A defect pair of substitutional Li on the Al site and substitutional Ge on the Al site in wurtzite AlN (P6_3mc) (charge +1, spin 1, about C1 symmetry, nucleus: Al with 4 N at 1.87 to 1.90 Å, 4.62 Å from the atom with the most spin) was studied in r2SCAN on HSE06 geometries (remark: the ground state is unsure), where its ²⁷Al nuclear quadrupole coupling constant (NQCC) equals 4.76 MHz and its ∫(ρ↑ − ρ↓) dV over the atom's Voronoi cell equals -0.005 electrons.

Within PBEsol on HSE06 geometries, interstitial Ta in alpha-Al2O3 (charge -1, spin 1, about C1 symmetry, nucleus: Al with 3 O at 1.78 to 1.90 Å, 2.61 Å from the atom with the most spin) (remark: this charge is never the stable one; the ground state is unsure) is found to have a ²⁷Al nuclear quadrupole coupling constant (NQCC) of -11.5 MHz and a ∫(ρ↑ − ρ↓) dV over the atom's Voronoi cell of 0.099 electrons.